DFT results

When TlVO3 (thallium metavanadate) in Pbcm, orthorhombic is calculated with r2SCAN+rVV10, the E_form is -2.1 eV atom⁻¹.